Simulation summary

WAl (P4/mmm) by r²SCAN => average DOS within approximately ±0.2 eV of the Fermi level 0.504 states/eV per atom, average band velocity magnitude at EF 8.141 10⁵ m/s
LuY₂LaO₆ (Cm) by GGA-PBE => average electron effective mass 1.24 m_0